Calculated properties

At the PET-OMat-S+D3(BJ) (machine-learned potential) level, TaRuFeAl (F-43m) shows a formation energy of -0.59 eV/atom.